Computed values

When Co2ZnAl3 (101) (P4/mmm) (5.5 Å thick) is calculated with PBEsol+DMFT, the max. long-lived d moment (PM state) is 0.467 μB, the maximum equal-time d-shell moment is 1.408 μB and the quasiparticle mass renormalisation is 1.601.

We ran PBEsol+DMFT on ScNiSi (Imma) and found that its max. long-lived d moment (PM state) is 0.057 μB, its maximum equal-time d-shell moment is 1.014 μB and its quasiparticle mass renormalisation is 1.100.